DFT results

Crystal & Case & Method & Result \\
\hline
the reactant complex of the gas-phase abstraction Ru(acac)3 + OH → Ru(CH3C(O)CHC(CH2)O)(acac)2 + H2O & triplet; acac: acetylacetonate & ωB97X-D3(BJ) & S − S(separated reactants) at 298 K and 1 bar -131.5 J/(mol K); C···O separation in the additional bonding contact between the reactants 2.34 Å; C-O Mayer bond order (extra bond between the reactants) 0.21; net charge of the first reactant fragment from Hirshfeld population analysis 0.17 e; total spin population on the atoms of the first reactant 1.21 \\
complex of ReClF₅ with AlCl₂F formed when ReF₆ and AlCl₃ exchange ligands in the gas phase & doublet & ωB97X-D3(BJ) & S − S(separated reactants) at 298 K and 1 bar -147.5 J/(mol K); F···Al separation in the additional bonding contact between the reactants 1.91 Å; F-Al Mayer bond order (extra bond between the reactants) 0.42; net charge of the first reactant fragment from Hirshfeld population analysis -0.02 e; total spin population on the atoms of the first reactant 0.87 \\
reactant complex (RC) for the ligand-exchange reaction AlH(CH$_3$)$_2$ + SiCl(CH$_3$)$_3$ → AlH(CH$_3$)Cl + Si(CH$_3$)$_4$ in the gas phase & singlet spin state & ωB97X-D3(BJ) & S − S(separated reactants) at 298 K and 1 bar -157.2 J/(mol K); net charge of the first reactant fragment from Hirshfeld population analysis -0.25 e \\
an intermediate of the gas-phase ligand exchange Ru(C2H5)Cp(CO)2 + Al(CH3)3 → Ru(C2H5)(CH3)(CO)2 + Al(CH3)2Cp & singlet, with both the old and the new bonds & ωB97X-D3(BJ) & S − S(separated reactants) at 298 K and 1 bar -211.9 J/(mol K); Ru···Al separation in the additional bonding contact between the reactants 2.51 Å; Ru-Al Mayer bond order (extra bond between the reactants) 0.27; Ru···C separation in the additional bonding contact between the reactants 2.34 Å; Ru-C Mayer bond order (extra bond between the reactants) 0.41; net charge of the first reactant fragment from Hirshfeld population analysis 0.01 e \\
product complex of the gas-phase abstraction Si(CH3)3(N(CH3)2) + F → Si(CH3)3(N(CH2)(CH3)) + HF & 2S+1 = 2 & ωB97X-D3(BJ) & S − S(separated reactants) at 298 K and 1 bar -111.2 J/(mol K); net charge of the first reactant fragment from Hirshfeld population analysis 0.27 e; total spin population on the atoms of the first reactant 0.95 \\
the product complex of the gas-phase ligand exchange InF3 + Al(N(CH3)2)3 → In(N(CH3)2)F2 + Al(N(CH3)2)2F & singlet & ωB97X-D3(BJ) & S − S(separated reactants) at 298 K and 1 bar -186.4 J/(mol K); In···N separation in the additional bonding contact between the reactants 2.16 Å; In-N Mayer bond order (extra bond between the reactants) 0.54; net charge of the first reactant fragment from Hirshfeld population analysis -0.33 e \\
reactant complex (RC) of the protolysis Al(CH$_3$O)$_2$F(g) + CH$_3$OH(g) → Al(CH$_3$O)$_3$(g) + HF(g) & singlet spin state & ωB97X-D3(BJ) & S − S(separated reactants) at 298 K and 1 bar -156.6 J/(mol K); net charge of the first reactant fragment from Hirshfeld population analysis -0.31 e \\
the reactant complex of the gas-phase ligand exchange Cu(dmap)2 + AlCl3 → Cu(dmap)Cl + Al(dmap)Cl2 & doublet; dmap: 1-dimethylamino-2-propoxide & ωB97X-D3(BJ) & S − S(separated reactants) at 298 K and 1 bar -189.2 J/(mol K); net charge of the first reactant fragment from Hirshfeld population analysis 0.35 e; total spin population on the atoms of the first reactant 1.00 \\